{"compound": "Ba4SrAu2S4O4", "space_group": "No. 71", "method": "HSE06", "remark": "doubtful: it includes the strain energy of another functional's geometry", "energy relative to the composition-weighted average of Ba4SrAu2O8 and Ba4SrAu2S8 in their I4/mmm forms [meV atom⁻¹]": 117.1}